Na2CdGeSe4 (I-42m) was studied in DFT (PBEsol), where its m_h* (harmonic average over directions) equals 0.885 m_0, its VRH shear modulus G equals 11.91 GPa, its modulus of elasticity (Hill average) equals 31.42 GPa, its C11 equals 38.46 GPa and its C12 equals 25.57 GPa.
V2Se (P4/nmm) was studied in r2SCAN+D3(BJ) (remark: without LO-TO splitting), where its highest phonon wavenumber at q = 0 (without LO–TO splitting) equals 334 cm-1.
Within HSE06+D3(BJ), monoclinic F8 Mg1 O2 Ta1 V1 (Cm) is found to have a calculated electronic band gap of 4.25 eV.
In4PN3 (Cm) was studied in hybrid DFT (HSE06), where its ΔH_f equals 0.13 eV per atom.
orthorhombic Ge2 Ir1 (Pnnm) was studied in DFT (r2SCAN), where its ΔH_f equals -0.23 eV per atom.
monoclinic Fe1 P1 S1 (P2_1/c) was studied in B1WC, where its calculated minimum direct energy gap equals 1.801 eV.
Within WC, Ta3PtB4 (Pmmm) is found to have an electronic density of states near the Fermi level (within about 0.2 eV) of 0.397 states/eV per atom.
Within hybrid DFT (HSE06), C54 titanium disilicide (Fddd) is found to have an electronic density of states near the Fermi level (within about 0.4 eV) of 0.280 states/eV per atom.